DFT results

Task: estimate the HSE result for an Al-for-Si substitution in zircon-type HfSiO₄ (μ_tot(q = 0) = 1 μB, μ_tot(q = -1) = 0 μB) (remark: the same atoms are lower as another defect).
Answer: ΔQ (0/-1) 2.91 amu^½ Å and maximum displacement of any atom between the q = 0 and q = -1 geometries 0.17 Å

Task: estimate the r²SCAN+rVV10 result for a free-standing (111) film of 4 cation layers cut from polar orthorhombic (Pca21) Hf0.5Zr0.5O2 (polar axis c, Hf and Zr in alternate planes, with 4 H2O taken up on each face and 1 × (H⁺ taken off on the positive face and H⁺ added on the negative face) per 45 Å² cell) (remark: not checked against measurements).
Answer: mean bond distance to the cations for 2-coordinate OH on the negatively polarised face 2.21 Å, mean Bader charge of μ_2-OH on the face at the negative end of the polarization -0.70 e, mean Bader charge of H2O bound to no cations (at the polarization's negative face) -0.02 e, mean metal–H₂O distance for H₂O bonded to 1 metal atom at the negative polar face 2.32 Å and mean Bader charge of H₂O ligands bound to 1 cation on the face at the negative end of the polarization 0.01 e

Q: What does PBEsol on HSE06 geometries give for interstitial Zr in monoclinic ZrO₂ (charge -1, spin 1/2, about C1 symmetry, nucleus: O with 4 Zr at 2.14 to 2.26 Å, 2.15 Å from the atom with the most spin) (remark: the sign means little, as η is near 1)?
A: The nuclear quadrupole coupling constant of ¹⁷O is -0.63 MHz.

Task: estimate the optB88-vdW//r²SCAN+rVV10 result for the reaction O-H* + Hf(NMe2)4 → O-Hf(NMe2)3* + HNMe2 (Hf(NMe2)4 = tetrakis(dimethylamido)hafnium) at a full inhibitor layer of methanesulfonic acid (bound by MeSO3H + OH* → CH3SO3* + H2O; 3.4 per nm²), less one molecule per cell, on amorphous SiO₂ with 4.1×10¹⁴ OH/cm² (A = 1.45 nm² per cell) (remark: not checked against measurements; an unconfirmed saddle; one patch of a glass that a learned potential made; the slab has a lower form).
Answer: transition-state level, with the zero of energy at the separated reactants -1.13 eV and activation energy Ea referenced to the adsorbed state -0.11 eV